Simulation summary

1. bare RuAl(110), surface Ru atom (bonded to 6 Al and 4 Ru, and to Cl of the adsorbate; 0.1 Å above the adsorbate-free surface's top heavy atom; one of 3 alike) beside intact adsorbed MoOCl4, coverage 1.00 per nm²: r²SCAN+rVV10 (remark: at best metastable, as a reacted form is lower) shortest bond length Ru-Al 2.53 Å, longest bond length Ru-Al 2.66 Å, shortest bond length Ru-Ru 2.91 Å, longest bond length Ru-Ru 3.06 Å, bond length Ru-Cl (to the adsorbate) 2.43 Å